DFT results

## BaPbZr2O6 (P4/mmm)
MACE-MPA-0 (machine-learned potential) results
bulk modulus: 156 GPa

## cubic Cu (Fd-3m)
PBE results
density: 8.216 g/cm³
mean distance to the nearest neighbour: 2.526 Å
lattice constant a: 6.755 Å
shortest distance from Cu to another atom: 2.388 Å
expt.: Cu (fcc, Fm-3m): density = 8.9 g/cm³ (298 K)

## hexagonal VSSe (P63mc), using the SnSSe cell parameters
PBE results
density of states within about 0.2 eV of the Fermi level: 1.265 states/eV per atom
spin polarisation near the Fermi level: 86.60 %
largest spin moment on one atom: 1.336 μB

## orthorhombic MnInCa2O5 (Ima2)
PBE+U results
formation energy: -2.57 eV/atom

## ScAl7N8 (Cm)
PBEsol results
calculated smallest direct gap: 3.929 eV

## hexagonal In2B2N3As (P-6m2)
rev-vdW-DF2 results
volume: 13.5 Å³/atom

## rhombohedral ordered Zr1.5Ti1.5Hg (R32), (10-10) plane strained biaxially by +1%
rSCAN results
density of states within about 0.2 eV of the Fermi level: 0.692 states/eV per atom

## cubic Sn3HfSe8 (Pm-3m)
PBE results
remark: doubtful: it includes the strain energy of another functional's geometry
formation energy: -0.31 eV/atom